Calculated properties

Task: estimate the HISS result for interstitial H in amorphous In-Ga-Zn oxide (In:Ga:Zn = 2:1:1) (171-atom sample no. 1, Fermi level at the conduction band minimum, against ½H2) (remark: a learned potential made the glass; not checked against measurements).
Answer: formation energy at the most stable site (charge +1) -0.80 eV and formation energy at the most stable site (charge -1, counting only the hydride at -1) 0.19 eV